Simulation summary

r2SCAN (our DFT code, on a learned potential's structure) run on a Σ11(113) grain boundary in Rh with Si for its tight atom finished: specific resistance = 0.74 fΩ m²
LDA (SIESTA, unrelaxed, basis: double-ζ polarised, mesh ang: 28, transmission mesh ang: 130) run on a Σ13(510) grain boundary in Cu, second form finished: specific resistance = 0.146 fΩ m²